DFT results

## zinc-blende aluminum phosphide [F-43m, no. 216], vanadium-for-Al substitution
the study of a defect (r2SCAN, against HSE06's band edges) results
defect's formation energy in mid-gap, under the growth that favours it: 1.54 eV

## keatite silica, point defect Ga_Si
the study of a defect (r2SCAN, against HSE06's band edges, with one trapped carrier's self-interaction removed) results
defect's formation energy in mid-gap, under the growth that favours it: 0.96 eV

## stannite Cu2HgSnSe4 [I-42m], interstitial Zn
the study of a defect (r2SCAN, against HSE06's band edges) results
defect's formation energy in mid-gap, under the growth that favours it: 1.39 eV
interstitial's formation energy in mid-gap, from its element: 0.22 eV

## tetragonal magnesium boron nitride [P4/mmm, no. 123], point defect Na_i
the study of a defect (r2SCAN, against HSE06's band edges) results
defect's formation energy in mid-gap, under the growth that favours it: 3.39 eV
interstitial's formation energy in mid-gap, from its element: 3.39 eV

## orthorhombic HgZn3Se4 [Pmn21, no. 31], point defect Li_Zn
the study of a defect (r2SCAN+rVV10, against HSE06's band edges) results
defect's formation energy in mid-gap, under the growth that favours it: 0.06 eV

## tetragonal Cd2OS [I-42d, no. 122], point defect V_Cd
the study of a defect (r2SCAN, against HSE06's band edges) results
defect's formation energy in mid-gap, under the growth that favours it: 1.96 eV

## monoclinic Ba2SiTe4 [P21/m, no. 11], point defect Ni_i
the study of a defect (r2SCAN+rVV10, against HSE06's band edges) results
defect's formation energy in mid-gap, under the growth that favours it: 1.36 eV
interstitial's formation energy in mid-gap, from its element: 0.71 eV

## triclinic In2TeS5 [P1, no. 1], point defect Li_i
the study of a defect (r2SCAN+rVV10, against HSE06's band edges) results
defect's formation energy in mid-gap, under the growth that favours it: 0.26 eV
interstitial's formation energy in mid-gap, from its element: -2.55 eV

## rutile TiO2 [P42/mnm], interstitial Mg
the study of a defect (r2SCAN, against HSE06's band edges, with one trapped carrier's self-interaction removed) results
defect's formation energy in mid-gap, under the growth that favours it: -0.93 eV
interstitial's formation energy in mid-gap, from its element: -3.54 eV

## monoclinic Ti9SnO20 [C2/m, no. 12], point defect Co_Ti
the study of a defect (r2SCAN, against HSE06's band edges) results
defect's formation energy in mid-gap, under the growth that favours it: 0.60 eV

## trigonal Bi4SiSe7 [P-3m1, no. 164], point defect Li_i
the study of a defect (r2SCAN+rVV10, against HSE06's band edges) results
defect's formation energy in mid-gap, under the growth that favours it: 0.01 eV
interstitial's formation energy in mid-gap, from its element: -1.84 eV

## monoclinic Cu2CdGeTe3Se [Cm, no. 8], point defect Li_i
the study of a defect (r2SCAN+rVV10, against HSE06's band edges) results
defect's formation energy in mid-gap, under the growth that favours it: 0.84 eV
interstitial's formation energy in mid-gap, from its element: -1.08 eV

## orthorhombic Sr2Al6O11 [Pnnm, no. 58], point defect Cl_i
the study of a defect (r2SCAN, against HSE06's band edges, with one trapped carrier's self-interaction removed) results
defect's formation energy in mid-gap, under the growth that favours it: 1.97 eV
interstitial's formation energy in mid-gap, from its element: 0.49 eV

## tetragonal CdBe4Te5 [I-4m2, no. 119], point defect Li_Be
the study of a defect (r2SCAN+rVV10, against HSE06's band edges) results
defect's formation energy in mid-gap, under the growth that favours it: -0.28 eV

## B4C [Cm], Pd on B's site
the study of a defect (r2SCAN, against HSE06's band edges) results
defect's formation energy in mid-gap, under the growth that favours it: 4.54 eV

## monoclinic Cu2ZnGeTeS3 [Cm, no. 8], point defect Ru_Cu
the study of a defect (r2SCAN, against HSE06's band edges) results
defect's formation energy in mid-gap, under the growth that favours it: 2.67 eV